Calculated properties

| Formula | System | Method | Remark | Result |
|---|---|---|---|---|
| clean Ru(0001) | reaction HfCp(NMe2)3 → Hf(C5H5)(NMe2)2* + NMe2* (HfCp(NMe2)3 = (cyclopentadienyl)tris(dimethylamido)hafnium) at a full inhibitor layer of pivalic acid (bound by tBuCOOH → C5H9O2* + ½ H2; 3.8 per nm²), less one molecule per cell,, 1.57 nm² cell | optB88-vdW//r2SCAN+rVV10 | not checked against measurements; the inhibitors move aside, over an unknown barrier | transition-state energy (relative to the separated reactants) 1.08 eV; activation barrier (from the adsorbed state) 2.03 eV; shift of the transition-state energy by the inhibitor (inhibited less uninhibited surface, each at its best site) 2.78 eV; reaction energy (from the separated reactants to the adsorbed products) 0.30 eV |
| amorphous SiO2 with 4.1 OH per 100 Å² of surface | reaction [C7H17NO2Si]H* + Ru(EtCp)2 → [C7H17NO2Si]Ru(EtCp)* + EtCpH (Ru(EtCp)2 = bis(ethylcyclopentadienyl)ruthenium) at a full inhibitor layer of (3-aminopropyl)triethoxysilane (bound by APTES + H* → SiC7H18NO2* + C2H6O; 1.4 per nm²), less one molecule per cell,, 1.45 nm² cell | ωB97M-V//r2SCAN+rVV10 | not checked against measurements; an unconfirmed saddle; one patch of a glass that a learned potential made; the slab has a lower form | transition-state energy (relative to the separated reactants) 2.16 eV; activation barrier (from the adsorbed state) 3.46 eV |
| clean Cu(111) | reaction HfCl4 → HfCl3* + Cl* at a full inhibitor layer of butyl(dimethylamino)dimethylsilane (bound by SiMe2(nBu)(NMe2) → SiC8H20N* + ½ H2; 1.3 per nm²), less one molecule per cell,, 1.48 nm² cell | rev-vdW-DF2//r2SCAN+rVV10 | not checked against measurements | transition-state energy (relative to the separated reactants) -0.94 eV; activation barrier (from the adsorbed state) 0.11 eV; shift of the transition-state energy by the inhibitor (inhibited less uninhibited surface, each at its best site) -0.31 eV; reaction energy (from the separated reactants to the adsorbed products) -1.00 eV |
| amorphous Al2O3 with 7.2 OH per 100 Å² of surface | reaction O-[C3H9Si]* + Ru(EtCp)2 → O-Ru(EtCp)* + [C3H9Si]EtCp (Ru(EtCp)2 = bis(ethylcyclopentadienyl)ruthenium) at a full inhibitor layer of (dimethylamino)trimethylsilane (bound by SiMe3(NMe2) + H* → SiC3H9* + C2H7N; 2.7 per nm²), less one molecule per cell,, 1.11 nm² cell | HSE06-D3(BJ)//r2SCAN+rVV10 | not checked against measurements; one patch of a glass that a learned potential made; the slab has a lower form | transition-state energy (relative to the separated reactants) 2.83 eV; activation barrier (from the adsorbed state) 3.88 eV; reaction energy (from the separated reactants to the adsorbed products) 2.65 eV; reaction energy (from the separated reactants to the separated products) 3.63 eV |
| hydroxylated m-ZrO2(-111) with 4.5 × 10¹⁴ bridging OH/cm² | reaction O-H* + MoO2Cl2 → O-MoOCl2(OH)*, 1.33 nm² cell | HSE06-D3(BJ)//r2SCAN+rVV10 | r2SCAN+rVV10 missed its lab check on barriers | transition-state energy (relative to the separated reactants) -1.65 eV |
| clean Ta(110) | reaction MoOCl4 → MoCl4* + O*, 1.23 nm² cell | optB88-vdW//r2SCAN+rVV10 | r2SCAN+rVV10 missed its lab check on barriers; a higher saddle may lie on the way | transition-state energy (relative to the separated reactants) -7.26 eV; largest barrier from a minimum on the path itself 0.35 eV |
| amorphous Si3N4 film surface with NH2 and NH site densities of 4.3 and 4.3 nm⁻², respectively | reaction [CHO2]* + Ru(EtCp)2 → EtCp* + [CHO2]Ru(EtCp) (Ru(EtCp)2 = bis(ethylcyclopentadienyl)ruthenium) at a full inhibitor layer of HCOOH (bound by HCOOH + NH2* → CHO2* + NH3; 4.3 per nm²), 1.16 nm² cell | rev-vdW-DF2//r2SCAN+rVV10 | not checked against measurements; a higher saddle may lie on the way; from a constrained structure, not a true saddle; its edge-sharing tetrahedra may be unusually reactive; one patch of a glass that a learned potential made; the slab has a lower form | transition-state energy (relative to the separated reactants) 3.18 eV; activation barrier (from the adsorbed state) 4.16 eV |
| amorphous MoO3 surface bearing 4.1 OH groups per square nanometer, a model of the native oxide on Mo metal | reaction O-[C3H9Si]* + MoO2Cl2 → O-MoOCl2(O[C3H9Si])* at a full inhibitor layer of (dimethylamino)trimethylsilane (bound by SiMe3(NMe2) + H* → SiC3H9* + C2H7N; 2.7 per nm²), less one molecule per cell,, 1.46 nm² cell | HSE06-D3(BJ)//r2SCAN+rVV10 | not checked against measurements; from a constrained structure, not a true saddle; one patch of a glass that a learned potential made | transition-state energy (relative to the separated reactants) 1.51 eV; activation barrier (from the adsorbed state) 2.51 eV |